First-principles data

Compound, Space group, Case, Theory, Remark, Result
BaSrHf₂O₆, "Imm2, #44", "F-for-O substitution (site 2 of 3), dopant: F, 16.7%", DFT (r2SCAN), doubtful, net spin magnetisation per cell 0.084 μ_B; maximum site-projected spin moment 0.013 μ_B
zinc-blende SnC, -, "neutral Sn vacancy, periodic cell with 32 atoms", DFT (PBE), "doubtful: the moment doesn't fit the electron count, so bands are partly filled on this k-mesh", net spin magnetisation per cell 2.887 μ_B; maximum site-projected spin moment 0.317 μ_B
Ba₃Hf₂SnO₉, "P4/mmm, #123", "N-for-O substitution (site 2 of 4), dopant: N, 11.1%", PW91, -, net spin magnetisation per cell 1 μ_B; maximum site-projected spin moment 0.378 μ_B
half-Heusler NbFeSb, -, "neutral Fe vacancy, periodic cell with 24 atoms", DFT (PBE), "doubtful: the moment doesn't fit the electron count, so bands are partly filled on this k-mesh", net spin magnetisation per cell 1.778 μ_B; maximum site-projected spin moment 0.162 μ_B
cubic BaSnO₃, "Pm-3m, #221", "Au-for-Ba substitution, dopant: Au, 25%", DFT (r2SCAN), -, net spin magnetisation per cell 1 μ_B; maximum site-projected spin moment 0.474 μ_B
vacancy-ordered double perovskite Cs₂HfCl₆, -, "Te-for-Cl substitution, substituted fraction x = 1/24", vdW-DF-cx, -, net spin magnetisation per cell 1 μ_B; maximum site-projected spin moment 0.826 μ_B
ferroselite (FeSe₂), -, "neutral Se self-interstitial, periodic cell with 24 atoms", DFT (PBE), doubtful, net spin magnetisation per cell 1.997 μ_B
In₂AlSb₂As, "P3m1, #156", "Cd-for-In substitution (next to 3 As and 1 Sb), dopant: Cd, 25%", hybrid DFT (HSE06), doubtful, net spin magnetisation per cell 0.500 μ_B; maximum site-projected spin moment 0.140 μ_B
ScBi₂FeO₆, "R3, #146", "neutral Fe antisite on the Bi site (site 2 of 2), periodic cell with 30 atoms", DFT (LDA), not the ground state, net spin magnetisation per cell 20 μ_B; maximum site-projected spin moment 4.109 μ_B
thortveitite-type In₂Si₂O₇, -, "neutral Si vacancy, periodic cell with 33 atoms", DFT (PBEsol), doubtful, net spin magnetisation per cell 4 μ_B; maximum site-projected spin moment 0.855 μ_B
Sr₃P₄, "Cc, #9", "Si-for-P substitution (8-fold site), substituted fraction x = 1/16", DFT (PBE), -, net spin magnetisation per cell 1 μ_B; maximum site-projected spin moment 0.360 μ_B
GaAlP₂, "R3m, #160", "neutral Ga vacancy, periodic cell with 28 atoms", WC, "doubtful: the moment doesn't fit the electron count, so bands are partly filled on this k-mesh", net spin magnetisation per cell 1.172 μ_B; maximum site-projected spin moment 0.155 μ_B
NaVO₂, "C2/m, #12", "neutral Na vacancy, in-plane biaxial strain of +1.5%, (001) orientation (parent hexagonal {0001}), 36-atom simulation cell", WC, not the ground state, net spin magnetisation per cell 17 μ_B; maximum site-projected spin moment 1.805 μ_B
Hf₂TiS₃Se₃, "P3m1, #156", "I-for-Se substitution (site 1 of 3), substituted fraction x = 1/12", DFT (PBEsol), doubtful, net spin magnetisation per cell 0.000 μ_B; maximum site-projected spin moment 0.000 μ_B
K3TaO8, I-42m, "Sr substituting for K (4-fold site), 1 in 6", DFT (LDA), -, net spin magnetisation per cell 0.999 μ_B; maximum site-projected spin moment 0.108 μ_B
4H-PbI₂, -, "Bi-for-Pb substitution, substituted fraction x = 1/8", PBE+D3, "doubtful: the moment doesn't fit the electron count, so bands are partly filled on this k-mesh", net spin magnetisation per cell 0.556 μ_B; maximum site-projected spin moment 0.267 μ_B
Cd₆SSe₅, "Cm, #8", "neutral Cd vacancy (site 5 of 6), periodic cell with 24 atoms", DFT (PBE), doubtful, net spin magnetisation per cell 0.333 μ_B; maximum site-projected spin moment 0.076 μ_B
GaAl2As3, P3m1, "Mg substituting for Ga, 1 in 4", PBEsol+D3(BJ), doubtful, net spin magnetisation per cell 0.000 μ_B; maximum site-projected spin moment 0.000 μ_B
Hf₃N₂O₃, "Cmcm, #63", "C-for-N substitution, dopant: C, 25%", DFT (PBEsol), doubtful, net spin magnetisation per cell 0.187 μ_B; maximum site-projected spin moment 0.081 μ_B
antifluorite K₂Te, -, "I-for-Te substitution, substituted fraction x = 1/8", DFT (PBE), doubtful, net spin magnetisation per cell 0.247 μ_B; maximum site-projected spin moment 0.003 μ_B
Lu₂TaNbO₈, "P2, #3", "neutral Lu vacancy (site 1 of 2), periodic cell with 24 atoms", DFT (PBEsol), "doubtful: the moment doesn't fit the electron count, so bands are partly filled on this k-mesh", net spin magnetisation per cell 1.817 μ_B; maximum site-projected spin moment 0.434 μ_B
rock-salt CsF, "Fm-3m, #225", "neutral F vacancy, periodic cell with 32 atoms", DFT (PBE), -, net spin magnetisation per cell 1 μ_B; maximum site-projected spin moment 0.018 μ_B
tetragonal PbTiO3, P4mm, "Ga substituting for Pb, 12.5% Ga", DFT (LDA), -, net spin magnetisation per cell 1 μ_B; maximum site-projected spin moment 0.499 μ_B
Ga₂CS, "R3m, #160", "neutral Ga vacancy (4-fold site), periodic cell with 28 atoms", DFT (PBEsol), "doubtful: the moment doesn't fit the electron count, so bands are partly filled on this k-mesh", net spin magnetisation per cell 0.777 μ_B; maximum site-projected spin moment 0.335 μ_B